Computed values

According to r²SCAN+rVV10, La4SnBi2(312) surface (No. 122) has a surface energy σ of 0.97 J/m². At the r²SCAN level, Zr3S (No. 63) shows a calculated electronic band gap of 0.00 eV.